## Al1 Er2 (101) surface in No. 62
r2SCAN results
vacuum work function: 3.41 eV

## Ag1 Cu1 Ge2 Li4 in No. 166
r2SCAN+rVV10 results
mass per unit volume: 5.10 g/cm³
signed distance to the hull of all other phases (positive above): 17 meV atom⁻¹
cohesive energy: 3.04 eV atom⁻¹
DOS at the Fermi level: 0.14 per eV per atom

## ZnIn2SnO6 in R3
r2SCAN+rVV10 results
net magnetization: 0.00 μB/atom

## La3 O6 Y1 in No. 148, point defect C$_{i}$
the study of a defect (r2SCAN, against HSE06's band edges) results
defect formation energy (DFE) with E$_F$ at the center of the band gap, under defect-favoring growth conditions: 3.75 eV
interstitial formation energy at mid-gap (elemental reference): 3.75 eV

## GaSiTe in R-3m
HSE06 results
computed band gap E$_g$: 1.21 eV

## BaLaCuTe3 in Cmcm, (010) surface
r2SCAN results
surface energy γ: 0.42 J m-2

## Ge1 Sc2 Te4 in No. 12, neutral point defect Va$_{Te}$
r2SCAN+rVV10 results
vacancy-induced Δμ$_{tot}$: 0.00 μB

## Ag8 Cd4 Fe1 S4 Se12 Sn3 in No. 8
r2SCANh results
computed band gap E$_g$: 0.00 eV

## Mg1 Pd6 Sb1 (111) surface in No. 225
r2SCAN results
surface energy γ: 1.25 J m-2

## Ni1 V3 Zr2 (10$\bar{1}$2) surface in No. 194
r2SCAN results
vacuum work function: 3.63 eV

## Ta3Mo2Os in P-3m1
r2SCAN results
V/N: 16.4 Å^3/atom

## As1 Cu1 Ge1 Te1 in No. 160, point defect B$_{i}$
r2SCAN+rVV10 results
remark: with the framework broken
single-atom boron binding energy in the host: -1.67 eV

## Mo4 Nb3 W2 (0001) surface in No. 164
RPBE results
remark: on (0001), with the saddle 0.90 eV below the gas
RPBE energy barrier for dissociative chemisorption of CO(g): 0.00 eV

## Ca1 Cr1 F5 in No. 15
r2SCAN+U results
bulk modulus B: 81 GPa

## Li3 O6 Sb1 Zn2 in No. 12
HSE06 results
computed smallest valence-to-conduction band separation at the same k-point: 4.77 eV
computed band-gap energy (incl. SOC): 4.60 eV

## Ag2 Ga1 Te3 (11$\bar{1}$) surface in No. 9
r2SCAN+rVV10 results
surface energy γ: 0.41 J m-2